crystal; space group; case; method; surface energy per unit area [J/m2]
Sc4As2O; I4/mmm; (100) surface; r2SCAN+rVV10; 1.18